DFT results

hydroxylated m-HfO$_2$($\bar{1}$11) with 2.3 terminal OH, 2.3 bridging OH and 2.3 H$_2$O per nm², O atom (in C2H3O2; bonded to C; accepting 3 H bonds from O) of reacted acetic acid (split into C2H3O2 (on Hf) and H (on O)), adsorbed at an areal density of 0.76/nm² by PBEsol ΔSCF on r²SCAN+rVV10 geometries (remark: its lab check passed, but had no case like this; other products may be lower) -> core-level O 1s binding energy (from the vacuum level of the adsorbate-free surface, calibrated to one measured line) 536.76 eV, core-level O 1s binding-energy shift (relative to the substrate's own line) 1.87 eV
α-cristobalite SiO2(101) with 4.9 single silanols per nm², surface O atom (bonded to H and Si, and to Hf of the adsorbate; donating an H bond to O; level with the adsorbate-free surface's top heavy atom) beside the adsorbed product of the step O-H* + HfCl4 → O-HfCl3* + HCl, coverage 0.61 per nm² by PBEsol ΔSCF on r²SCAN+rVV10 geometries (remark: its lab check passed, but had no case like this; the product may have lower forms) -> core-level O 1s binding energy (from the vacuum level of the adsorbate-free surface, calibrated to one measured line) 539.21 eV, core-level O 1s binding-energy shift (relative to the substrate's own line) 1.27 eV
hydroxylated alpha-phase Al$_2$O$_3$ (0001) with 15.3 × 10¹⁴ bridging OH groups per cm², surface O atom (bonded to H and 2 Al, and to Hf of the adsorbate; donating 2 H bonds to O; 0.1 Å above the adsorbate-free surface's top heavy atom; one of 2 alike) beside the adsorbed product of the step O-H* + Hf(NEtMe)4 → O-Hf(NEtMe)3* + HNEtMe, adsorbed at an areal density of 0.73/nm² by r²SCAN ΔSCF on r²SCAN+rVV10 geometries (remark: its lab check passed, but had no case like this; the product may have lower forms) -> core-level O 1s binding energy (from the vacuum level of the adsorbate-free surface, calibrated to one measured line) 535.65 eV, core-level O 1s binding-energy shift (relative to the substrate's own line) 1.41 eV, initial-state part of the O 1s shift (relative to the substrate's own line) 1.02 eV, final-state (screening) part of the O 1s shift (relative to the substrate's own line) 0.39 eV